Calculated properties

When Al substituting for Hg in HgB4O7 (Pmn21) (1 in 4) is calculated with WC (remark: doubtful: it includes the strain energy of another functional's geometry), the energy of substitution is -2.30 eV.

When the point defect Pb$_{\mathrm{Nb}}$ in NbMoN (P3m1) (1/9 substitution) is calculated with r²SCAN-L (remark: doubtful: it includes the strain energy of another functional's geometry), the energy of substitution is 3.45 eV.

When F substituting for O in Zr3NbO (R-3m) (1 in 7) is calculated with SevenNet-l3i5 (machine-learned potential), the energy of substitution is 1.15 eV.

We ran r²SCAN on the point defect As$_{\mathrm{Te}}$ (site 2 of 3) in Pb$_{6}$SSe$_{2}$Te$_{3}$ (P1) (1/6 substitution) (remark: doubtful: it includes the strain energy of another functional's geometry) and found that its energy of substitution is 1.24 eV.

We ran r²SCAN on the point defect Se$_{\mathrm{Br}}$ in a sheet of LaBr$_{2}$ (1/24 substitution) (remark: doubtful: the cells may differ in a second way, such as a distortion that only some of them made, so their differences needn't come from the stated change) and found that its energy of substitution is -0.09 eV.

We ran SG4 on the point defect Li$_{\mathrm{Mg}}$ (site 3 of 3) in Mg$_{5}$Y$_{3}$ (Cmmm) (1/20 substitution) (remark: doubtful: it includes the strain energy of another functional's geometry) and found that its energy of substitution is 0.42 eV.

When the point defect Li$_{\mathrm{Mg}}$ (site 1 of 2) in Mg$_{2}$Cd$_{3}$S$_{5}$ (R3m) (1/8 substitution) is calculated with HSE06, the energy of substitution is 2.62 eV.

When the point defect Sn$_{\mathrm{As}}$ (site 4 of 4) in In$_{6}$AlP$_{3}$As$_{4}$ (Cm) (1/12 substitution) is calculated with HSE06, the energy of substitution is 0.51 eV.

When Bi substituting for Sb in Y2Sb (I4/mmm) (1 in 10) is calculated with HSE06, the energy of substitution is 0.58 eV.

We ran r²SCAN on the point defect Bi$_{\mathrm{Cd}}$ in K$_{2}$CaCdSb$_{2}$ (P$\bar{4}$m2) (1/4 substitution) and found that its energy of substitution is 1.44 eV.

We ran r²SCAN+D4 on the point defect Cl$_{\mathrm{I}}$ (5-fold site) in Cs$_{3}$LaI$_{6}$ (P4$_{2}$/m) (1/24 substitution) (remark: doubtful: it includes the strain energy of another functional's geometry) and found that its energy of substitution is -0.78 eV.

We ran HSE06 on the point defect Ag$_{\mathrm{Ni}}$ in BaNiGa$_{2}$ (Cmcm) (1/8 substitution) and found that its energy of substitution is 0.59 eV.